DFT results

Task: estimate the RPBE//rev-vdW-DF2 result for SiH₃SiHSiH₃ adsorbed on the silicon-terminated (112) face of tetragonal MoSi₂ already covered with 6.5 bromine atoms per square nanometer (1.24 nm² of surface per periodic cell) (remark: the same calculation in rev-vdW-DF2 missed its lab check on clean surfaces; the surface itself rearranges; the layer rearranges into a higher form than its reference, and a lower one may exist; the layer has a lower arrangement that the search missed).
Answer: formation energy (against SiH4(g) and H2(g)) 1.52 eV and change in adsorption energy from the clean surface (positive if weaker) 1.79 eV

Q: What does optB88-vdW//rev-vdW-DF2 give for SiH3 adsorbed on Mo(321) precovered with 7.2 Br per nm² (1.11 nm² cell) (remark: the same calculation in rev-vdW-DF2 missed its lab check on clean surfaces; an adsorbed state may be short-lived)?
A: The formation energy (against SiH4(g) and H2(g)) is -1.24 eV and the change in adsorption energy from the clean surface (positive if weaker) is 1.01 eV.

Task: estimate the DFT (r2SCAN) result for a vacant O site near the interface of the Hf₀.₅Zr₀.₅O₂/SiO₂ stack on the (001) face of Si (2.7 Å into the amorphous Hf0.5Zr0.5O2 from interface 2, the first interface of SiO2 with Hf0.5Zr0.5O2, at a site bonded to 1 Hf + 2 Zr, Fermi level at the VBM of Si, against O2 molecules) (remark: one site in one model; not checked against measurements).
Answer: formation energy (charge +1) 6.09 eV and formation energy (charge 0) 6.69 eV

Q: What does optB88-vdW//rev-vdW-DF2 give for CH₃C(CH)CH₃ adsorbate on Mo₅Si₃(110), Si-terminated (remark: the same calculation in rev-vdW-DF2 missed its lab check)?
A: The formation energy (against CH4(g) and H2(g)) is 2.63 eV.